CF2O adsorbed on Ir(211) by detailed balance with unit sticking on rev-vdW-DF2 (remark: this method missed its lab check on binding energies) => log10 of the rate constant for desorption in s⁻¹ at 200 °C 5.7, log10 of the rate constant for desorption in s⁻¹ at 300 °C 7.6, log10 of the rate constant for desorption in s⁻¹ at 400 °C 8.9
freestanding HfO2 membrane with (011) faces and 8 cation layers, derived from the polar oIII polymorph (Pca2_1), polar axis c, with 1 NH3 taken up on each face per 37 Å² cell by r2SCAN+rVV10 (remark: not checked against measurements; it may have no barrier to the lower form; only metastable) => cation layer 1–2 spacing (numbering from the +P face) 1.439 Å, cation layer 2–3 spacing (numbering from the +P face) 1.971 Å, cation layer 3–4 spacing (numbering from the +P face) 1.719 Å, cation layer 4–5 spacing (numbering from the +P face) 1.868 Å, cation layer 5–6 spacing (numbering from the +P face) 1.699 Å, cation layer 6–7 spacing (numbering from the +P face) 1.904 Å
silicon (100)-(2×1) with a single fluorine on each dimer atom, etch step F(g) → F (on its neighbour Si), with the surface's Si-Si parted (the first reaction of F• near the Ge-Si back bond of (*Si)2GeF2; once the site has reacted with 1 F2; Ge in place of the reacting Si atom), 1.18 nm² cell by r2SCAN+rVV10 (remark: this method missed its lab check on barriers; another bond may react more easily; no saddle was found; semilocal DFT tends to lower or remove radicals' barriers) => activation energy from the initial state 0.00 eV
Os grown pseudomorphically on monolayer MoS2 by PBEsol (remark: the same calculation in r2SCAN+rVV10 missed its lab check on wetting) => energy cost per film atom of growing monolayer 1 from strain-free bulk metal (negative when wetting is favoured) 3.68 eV, ΔE per atom for adding monolayer 2 from unstrained bulk metal 0.65 eV, ΔE per atom for adding monolayer 3 from unstrained bulk metal 0.83 eV, change in surface energy on adding the first monolayer, relative to the bulk metal 6.90 J m⁻², monolayer binding energy per adatom, relative to atoms in vacuum, for the first ML (> 0 if bound) 5.78 eV
Cu atom dissolved interstitially in amorphous Al3O3N, mean over cells' lowest sites by r2SCAN (remark: not checked against measurements; a learned potential made the glass; a charge between them is left out, as it didn't stay on the guest) => E(1+/1-) - E_VBM 3.05 eV
the gas-phase ion-pair formation e⁻ + SnH2(CO) → SnH2⁻ + CO⁺ + e⁻ by CCSD(T)//ωB97X-D3(BJ) (remark: not checked against measurements) => 0 K thermochemical threshold energy 13.21 eV
the reaction Al(CH3)3Cl* → Al(CH3)2Cl* + CH3* on Al/Co-terminated CoAl(110) by optB88-vdW//rev-vdW-DF2 (remark: this method puts whole depositions too far uphill) => reaction energy with each species adsorbed separately -0.93 eV
gaseous tetraethoxotitanium (Ti(OEt)4), Ti atom (bonded to 4 O), isolated molecule by r2SCAN ΔSCF on r2SCAN+rVV10 geometries (remark: its calibration, in a metal, may not carry over; less sure for a transition metal in a compound) => vacuum-referenced Ti 2p3/2 core-level binding energy calibrated against one experimental peak 462.45 eV
hydroxylated ZrO2(-111) in the monoclinic phase, with 4.5 bridging OH/nm², reaction [C4H8O]H* + Hf(NMe2)4 → [C4H8O]Hf(NMe2)3* + HNMe2 (Hf(NMe2)4 = tetrakis(dimethylamido)hafnium) at a full inhibitor layer of butanal (bound by butanal + H* → C4H9O*; 3.0 per nm²), 1.33 nm² cell, gas at 10 Pa by transition-state theory on HSE06-D3(BJ)//r2SCAN+rVV10 (remark: not checked against measurements; from a constrained structure, not a true saddle; the top may be a constrained point on the way into the layer; with estimated vibrations) => activation energy for reaction out of the adsorbed state from the Arrhenius equation at 250 °C 0.78 eV, log10 k_fwd (k_fwd in s⁻¹, adsorbed reactant) at 250 °C 0.2, log10 k_r (reverse reaction, k_r in s⁻¹) at 250 °C 3.9, lg of the reactive collision probability at the surface at 250 °C -11.7
gas-phase reaction cyclo[CH2CH2CH2CH2CH2CH2CH2CH2] → cyclo[CH2CH2CH2CH2CH2CH2CHCH] + H2 by RPBE//PBE0-D3(BJ) (remark: the same calculation in ωB97M-V missed its lab check on main-group barriers) => one-step enthalpy of activation, 298 K 435.5 kJ/mol
interstitial H near the interface of SiO2 on the polar faces of GaN, 3.6 Å into the amorphous SiO2 from interface 2, the N face, (000-1), of GaN against SiO2, bonded to 1 O at charge +1, bonded to 1 Ga at charge -1 by HSE06 (remark: one site in one model; includes a wider rearrangement of the stack; this method missed its lab check; includes rebonding) => mass-weighted displacement ΔQ between charge states +1 and -1 15.6 amu^½ Å
V_O near the m-HfO2(001)/a-SiO2 interface, 2.0 Å into the amorphous SiO2 from interface 1, at a site bonded to 2 Si by HSE06 (remark: one site in one model; a metastable level; this method missed its lab check; includes rebonding) => ε_vert(+1→+2) − E_VBM(monoclinic HfO2) 1.10 eV, E(q = +2, geometry of q = +1) − E(q = +2, relaxed geometry) 3.16 eV, mass-weighted displacement ΔQ between charge states +2 and +1 11.6 amu^½ Å